We ran PBEsol on CuAg3Cd2Sn2Se8 in C2 and found that its energy relative to the composition-weighted average of Cu2CdSnSe4 and Ag2CdSnSe4 in their I-42m forms is 1.751 meV per atom.
When CuAgCdSnSe4 in C2 is calculated with PBEsol, the energy relative to the composition-weighted average of Cu2CdSnSe4 and Ag2CdSnSe4 in their I-42m forms is -2.340 meV per atom.